Simulation summary

At the r2SCAN+rVV10 level, a free-standing (112) slab of tetragonal (P42/nmc) HfO₂ with 8 cation layers (orientation given for a 3.6 × 3.6 × 5.2 Å bulk cell, 1×2 slab cell, adsorbate-free) (remark: not checked against measurements; it may have no barrier to the lower form; only metastable; the k-mesh can miss a band edge) shows an electron affinity (from the bulk band edge, mean of both faces) of 2.02 eV. At the r2SCAN+rVV10 level, a free-standing (112) slab of tetragonal (P42/nmc) Hf₀.₅Zr₀.₅O₂ with 8 cation layers (Miller indices referred to a 3.6 × 3.6 × 5.2 Å cell, alternating Hf and Zr planes, 1 HF adsorbed per 37 Å² cell on each surface) (remark: not checked against measurements; it may have no barrier to the lower form; sensitive to the arrangement of H; only metastable; the k-mesh can miss a band edge) shows an electron affinity (from the bulk band edge, face with the higher vacuum level) of 3.91 eV and an electron affinity (from the bulk band edge, face with the lower vacuum level) of 3.81 eV.